PBEsol gives CaYAg2Ga4 (Amm2) an average volume per atom of 19 A^3/atom.
LDA predicts that NaLiPb2Cl6 (R3) (on the lattice of NaLiSn2Cl6) has a computed band gap of 3.6 eV.